DFT results

At the ωB97M-V without VV10//ωB97X-D3(BJ) level, gaseous Pt(O2CH)2 (name: bis(formato)platinum) (remark: not checked against measurements) shows an orientationally averaged static electronic polarizability of 9.99 Å³.